{"formula": "K2Ga2O(BO3)2", "sg": "P321", "xc": "r²SCAN", "DOS effective mass md* of the conduction band [mₑ]": 0.52, "NC (300 K) [cm⁻³]": 9.4e+18, "energy difference between the first and second conduction bands [eV]": 2.00, "mh [mₑ]": 5.7, "DOS effective mass m*_DOS (holes) [mₑ]": 7.9, "valence-band effective DOS at 300 K [cm⁻³]": 5.6e+20}
{"formula": "K2Pt(NO2)4Br2", "sg": "P21/c", "xc": "r²SCAN", "mean Bader charge on potassium atoms [e]": 0.90, "mean Bader charge on platinum atoms [e]": 1.04, "mean Bader charge on nitrogen atoms [e]": 0.52, "mean Bader charge on bromine atoms [e]": -0.36, "mean Bader charge on oxygen atoms [e]": -0.52}
{"formula": "ScMg2", "sg": "Cmcm", "xc": "r²SCAN", "local magnetic moment on Sc [μ_B]": 0.12}
{"formula": "LaNi2GaP", "sg": "P4/nmm", "xc": "r²SCAN", "R at λ = 450 nm [%]": 41, "R at λ = 550 nm [%]": 44, "R at λ = 633 nm [%]": 46, "R at λ = 650 nm [%]": 48}
{"formula": "Cs2LiLuBi2", "sg": "Ibam", "xc": "r2SCAN+rVV10 shifted to the HSE06 gap", "long-wavelength limit of the optical refractive index n∞": 2.67, "optical dielectric constant": 7.11, "RI at 589 nm": 3.46, "birefringence Δn at long wavelengths": 0.168, "birefringence at 589 nm": 0.935, "optical absorption edge at 1 μm⁻¹ (direct transitions only) [eV]": 2.10}
{"formula": "Ga2AlCrO6", "sg": "R3", "xc": "HSE", "calculated E_gap [eV]": 5.07}
{"formula": "Mg2Zr7", "sg": "P-31m", "xc": "r²SCAN", "distance between nearest zirconium atoms [Å]": 3.13, "shortest Mg–Zr distance [Å]": 3.22}
{"formula": "Nb2CrFe", "sg": "Fm-3m", "xc": "r²SCAN", "real dielectric function ε1(633 nm)": -7.6, "imaginary part of the dielectric function at 633 nm": 44}